First-principles data

## fluorinated (-111) surface of monoclinic HfO₂ with 18.3 F atoms per nm², F atom (bonded to C; one of 6 alike) of intact adsorbed hexafluoroacetylacetone (enol), at a coverage of 0.76/nm²
PBEsol ΔSCF on r²SCAN+rVV10 geometries results
remark: not checked against measurements; the surface is metastable, as it has a lower form; a bond of the surface opens
core-level F 1s binding-energy shift relative to F bonded to C in gaseous Hhfac, a mean over 6 such atoms: -0.16 eV